Computed values

[r²SCAN] BaSc6Te8 in P2/m: density = 5.23 g/cm³, energy above competing phases = 76 meV/atom, cohesive energy = 4.40 eV/atom, states at Fermi level = 0.60 per eV per atom
[r²SCAN] KB3CN2 in Cmcm: density = 2.03 g/cm³, energy above competing phases = -33 meV/atom, cohesive energy = 6.13 eV/atom
[r2SCAN+U] MoNi2O6 in P42/mnm: density = 5.71 g/cm³, energy above competing phases = 134 meV/atom
[PBEsol] Na2Hf3N4 in R-3m: density = 8.38 g/cm³, energy above competing phases = 39 meV/atom, states at Fermi level = 0.19 per eV per atom
[r2SCAN+rVV10] ClCu3O in P213: density = 5.40 g/cm³, energy above competing phases = 265 meV/atom, cohesive energy = 3.62 eV/atom
[r²SCAN] Cu2Mg7N18Ti9 in C2/m: density = 4.65 g/cm³, energy above competing phases = 93 meV/atom, cohesive energy = 5.46 eV/atom, states at Fermi level = 0.09 per eV per atom
[r²SCAN] Ag15Cd4O20 in P4/m: density = 7.91 g/cm³, energy above competing phases = 100 meV/atom, cohesive energy = 2.95 eV/atom, states at Fermi level = 0.38 per eV per atom
[r2SCAN+U] Ni6O8Pt in Fm-3m: density = 7.51 g/cm³, energy above competing phases = 14 meV/atom
[r²SCAN] Ni3Rh2CdGa4Pb in P4/nmm: density = 10.08 g/cm³, energy above competing phases = 63 meV/atom, cohesive energy = 4.02 eV/atom, states at Fermi level = 0.32 per eV per atom
[vdW-DF3-opt2] BaMoS4 in C2/m: density = 3.68 g/cm³, energy above competing phases = 197 meV/atom
[r2SCAN+rVV10] zinc metasilicate (ZnSiO3) in Pnma: density = 4.59 g/cm³, energy above competing phases = 67 meV/atom, cohesive energy = 5.46 eV/atom [experiment: ZnSiO3 (amorphous): density = 3.86 g/cm³ (glass)]
[r²SCAN] Cu3Mg2O6Ta in C2/m: density = 6.08 g/cm³, energy above competing phases = 22 meV/atom, cohesive energy = 5.44 eV/atom